First-principles data

- SrGe(PO4)2 (space group C2/c): G0W0 with the Bethe-Salpeter equation (from r2SCAN) energy of the lowest-lying direct excitonic state at the G₀W₀+BSE level 7.03 eV, calculated exciton binding energy E_b accounted for in the optical band gap 1.17 eV
- YAlTeO6 (space group P-31c): G0W0 with the Bethe-Salpeter equation (from r2SCAN) energy of the lowest-lying direct excitonic state at the G₀W₀+BSE level 5.57 eV, calculated exciton binding energy E_b accounted for in the optical band gap 1.14 eV
- KErTe2 (space group R-3m): G0W0 with the Bethe-Salpeter equation (from r2SCAN) (remark: 4f levels left out) energy of the lowest-lying direct excitonic state at the G₀W₀+BSE level 3.44 eV, calculated exciton binding energy E_b accounted for in the optical band gap 0.39 eV
- AsTeS2 (space group P1): G0W0 with the Wannier-Mott model (from r2SCAN) (remark: with the binding by the Wannier-Mott model) energy of the lowest-lying direct excitonic state at the G₀W₀+BSE level 1.89 eV